Simulation summary

Si(100)-(2×1):H surface (initially one H per dimer atom) with HF added at a coverage of 1.7 nm⁻², recoil ejection of SiF2 from the surface, outward momentum normal to the surface imparted to the entire SiF2 moiety, attached via 2 Si–Si bonds with its Si lying 1.38 Å beneath the topmost atom, 1.18 nm² simulation cell, 0 K by PBEsol on r²SCAN geometries (remark: the same calculation in r2SCAN missed its lab check on differences between elements' cohesive energies) => frozen-geometry removal energy E_rem of neutral SiF2 3.50 eV
amorphous SiO2 with 4.1 Si-CH3 per nm², recoil ejection of CH3 from the surface, kick along the outward normal to the group CH3 as a whole, which has 1 C-Si bond to the surface and whose C lies 0.82 Å below the highest atom, 1.45 nm² cell at 0 K by PBEsol on r²SCAN geometries (remark: not checked against measurements; a learned potential made the glass) => frozen-geometry removal energy E_rem of neutral CH3 4.75 eV
OH/NH-terminated β-Si3N4(0001) (6.0 and 6.0 nm⁻², respectively), recoil ejection of H from the surface, H atom 0.07 Å below the topmost atom, with 1 H-O bond to the surface, recoil along the outward surface normal, 1.50 nm² cell, 0 K by HSE06 on r²SCAN geometries (remark: not checked against measurements) => ΔE for removal of neutral H to infinity (all atoms frozen) 5.28 eV
initially bare TiN(100), then modified (N replaced by 3 F: 2.8 per nm²), recoil ejection of F from the surface, kick along the outward normal to the F atom, which has 2 F-Ti bonds to the surface and is outermost, 0.71 nm² cell at 0 K by r²SCAN+rVV10 on r²SCAN geometries (remark: not checked against measurements) => ΔE for removal of neutral F to infinity (all atoms frozen) 6.82 eV